## Li₂MgVF₆ in No. 146
HSE06 hybrid DFT results
max abs(m) in V atomic spheres: 2.29 Bohr magnetons

## YNi₂Cu₄ in No. 139
r2SCAN meta-GGA results
Y 4d PDOS per atom integrated over occupied states: 2.5
yttrium 4d band centre (filled states only, Fermi level at zero): -3.12 eV
Ni 3d PDOS per atom integrated over occupied states: 8.9
nickel 3d band centre (filled states only, Fermi level at zero): -1.59 eV
Cu 3d PDOS per atom integrated over occupied states: 9.7
copper 3d band centre (filled states only, Fermi level at zero): -3.30 eV

## Fr₂NiP₂ in No. 63
r²SCAN + spin-orbit coupling results
spin-splitting energy ΔE (VB): 0.00 meV
valence-band spin-splitting coefficient α: 0.00 eV Å
conduction-band spin splitting: 0.00 meV
linear spin-splitting coefficient of the conduction band: 0.00 eV Å

## Sc₃RhGa₂ in No. 123
r2SCAN meta-GGA results
G: 38.8 GPa
Young's modulus of elasticity: 103 GPa
Poisson coefficient: 0.33
ρ: 5.82 g/cc
bulk modulus: 101 GPa
elastic anisotropy index Aᵁ: 2.7

## FeNi₅As in No. 123
r2SCAN meta-GGA results
DOS(E_F): 0.31 per eV per atom

## Zr₄Al₁₁Si in No. 47
r2SCAN meta-GGA results
lightness (L*): 81
color coordinate a*: -1
b*: 4
C* (CIELAB color): 4

## Mg₃MnS₄ in No. 13
r2SCAN meta-GGA results
average spin moment per Mn atom including induced moments: 5 Bohr magnetons

## RhCuAl2 in P4/mmm
r2SCAN meta-GGA results
intensity reflection coefficient at 450 nm: 35 %
intensity reflection coefficient at 550 nm: 36 %
intensity reflection coefficient at 633 nm: 68 %
intensity reflection coefficient at 650 nm: 71 %

## Y3Mg3IrPdCu in P-6
r2SCAN meta-GGA results
plasma frequency: 3.14 eV
√⟨v_F²⟩: 3.21 ×10⁵ m/s
product of resistivity and mean free path: 19.5 ×10⁻¹⁶ Ω m²
minimum unscreened plasma frequency: 2.53 eV
plasma frequency along the direction where it is highest: 4.11 eV
ρλ product along the best axis: 11.3 ×10⁻¹⁶ Ω m²

## C₁₈H₁₃NO in No. 15
r²SCAN+rVV10 results
C11: 23.4 GPa
C12: 9.3 GPa
C13: 4.1 GPa
C22: 28.2 GPa
C23: 6.1 GPa
C33: 20.2 GPa

## TiCuAuIn in No. 216
r2SCAN meta-GGA results
net magnetic moment μ: 0.00 μB/atom

## NaRaIrH₆ in No. 216
HSE06 hybrid DFT results
theoretical energy band gap: 4.52 eV

## FeRuIr3 in C2/m
r2SCAN meta-GGA results
shortest Fe–Ir bond length: 2.61 angstrom
shortest Ru–Ir bond length: 2.65 angstrom

## KAg₂GaF₆ in No. 14
r2SCAN meta-GGA results
energy above hull (E_hull): 17 meV/atom
crystal binding energy relative to isolated atoms: 3.74 eV/atom
ρ: 4.96 g/cc

## InSn2Se4 in I-42d
r²SCAN+rVV10 results
bulk modulus: 37 GPa

## Ag₄Au₃Ge in No. 71
r2SCAN meta-GGA results
interband ε_2 at 3 eV: 8.8
interband ε_2 at 5 eV: 4.9